Crystal  Symmetry  Case  Functional  Result
tetragonal LiBiO₂  P4mm, #99  -  PBE+D3(BJ)  theoretical E_g^dir 1.671 eV
pyrite-type SiP₂  -  -  rSCAN  E_f -0.14 eV per atom
trigonal WHf₃S₄Te₄  P3m1, #156  -  rVV10  DOS near E_F (about ±0.4 eV) 0.566 states/eV per atom
NiNb2S5  Cmcm  -2.25% biaxial strain in the (010) plane, other dimensions held  DFT-LDA  DOS near E_F (about ±0.4 eV) 0.299 states/eV per atom